Calculated properties

amorphous In-Ga-O with In:Ga = 1:2, O atom (bonded to 2 In and 1 Ga; 3.82 Å from the defect) at interstitial H (charge -1; as a hydroxyl; nearest metals In at 2.6 Å, In at 2.7 Å, Ga at 2.9 Å, Ga at 3.0 Å and Ga at 3.2 Å) / LAK on r²SCAN geometries (remark: such values missed their lab check; a learned potential made the glass; metals trap two of the electrons, and in HSE06 such forms are almost never as stable as charge +1; includes a lasting rearrangement of the glass) / ¹⁷O QCC (C_Q): 4.68 MHz
rutile tin dioxide (P42/mnm), Li at the Sn position (Li_Sn), defects of charge -3 at 1×10²⁰ cm⁻³, no scattering by free electrons or holes, mean over crystal directions / HSE06 (partly with r²SCAN force constants) + T-matrix and Boltzmann transport (remark: the same calculation in r2SCAN missed its lab check on dopants that give free carriers; the defect's scattering is probably a little low) / decrease in the lattice contribution to the thermal conductivity at 300 K: 36 % / additional thermal resistivity at 300 K: 12 m K/kW
slab model of the monoclinic HfO2 (111) surface (P21/c, free-standing, 2 cation layers), pristine surface / r²SCAN+rVV10 (remark: not checked against measurements; the k-mesh can miss a band edge) / VBM depth below the mean vacuum level of the two faces: 7.18 eV / mean electron affinity of the two faces: 2.49 eV / theoretical E_gap (counting any surface states): 4.69 eV
alpha-Al2O3 (R-3c), N on O's site, charge -1, no free-carrier scattering, 1e20 defects/cm³ / PBEsol (partly with r²SCAN force constants) + T-matrix and Boltzmann transport (remark: the same calculation in r2SCAN missed its lab check on dopants that give free carriers; the defect's scattering is probably a little low) / mean phonon-defect scattering rate τ⁻¹ at 2 THz from the force-constant perturbation VK alone: 0.025 ns⁻¹ / mean phonon-defect scattering rate τ⁻¹ at 3 THz from the force-constant perturbation VK alone: 0.14 ns⁻¹ / mean phonon-defect scattering rate τ⁻¹ at 4 THz from the force-constant perturbation VK alone: 0.60 ns⁻¹ / mean phonon-defect scattering rate τ⁻¹ at 6 THz from the force-constant perturbation VK alone: 7.3 ns⁻¹ / mean phonon-defect scattering rate τ⁻¹ at 8 THz from the force-constant perturbation VK alone: 29 ns⁻¹ / mean phonon-defect scattering rate τ⁻¹ at 12 THz from the force-constant perturbation VK alone: 72 ns⁻¹
titanium aluminide (P4/mmm), V_Ti–O complex, O adjacent to 2 Al and 3 Ti / r²SCAN (remark: run without spin, though r2SCAN would give the crystal moments) / shortest oxygen-aluminum distance: 2.02 Å / shortest oxygen-titanium distance: 2.04 Å / O–vacancy distance (vacancy on the nearest ideal Ti site): 1.89 Å
amorphous InGaZnO_x (In/Ga/Zn molar ratio 4/2/3), In atom (bonded to 6 O at 2.14 to 2.34 Å), pristine structure from quench run 5 / r²SCAN with semicore states (remark: such values missed their lab check, which had only other elements; a learned potential made the glass) / ¹¹⁵In C_Q: -195 MHz
hydrogenated amorphous SiC with 42 atomic percent hydrogen (simulated as Si40C44H60), one NH3 molecule, site of lowest insertion energy in one supercell, nearest atom of the unperturbed glass 1.76 Å from its center, tightest contact H–H 1.82 Å / rev-vdW-DF2 on r²SCAN+rVV10 geometries (remark: not checked against measurements; the glass is a bond-switching model) / E_sol (vs. free gas, < 0 if bound): -0.22 eV
bare Ru(0001), C atom (in C2H5; bonded to 3 H and C; one of 2 alike) of reacted GaEt3 (split into C2H5Ga (on Ru) and 2 × C2H5 (on Ru)), coverage 0.99 per nm² / PBEsol ΔSCF on r²SCAN+rVV10 geometries (remark: its lab check passed, but had no case like this; other products may be lower) / C 1s binding energy (referenced to the Fermi level, calibrated to one measured line): 284.63 eV